Simulation summary

When a vacancy–B defect pair (V<sub>N</sub>–B<sub>Si</sub>) in β-Si<sub>3</sub>N<sub>4</sub> (charge +1, spin 1/2, on the N site with 3 Si at a mean 1.73 Å, about Cs symmetry, nucleus: N with 3 Si at 1.70 to 1.76 Å, 1.7 Å from the atom with the most spin) is calculated with r2SCAN on HSE06 geometries (remark: this charge is never the stable one), the ¹⁴N NQCC is -2.19 MHz and the spin density integrated over the atom's Voronoi cell is 0.035 electrons.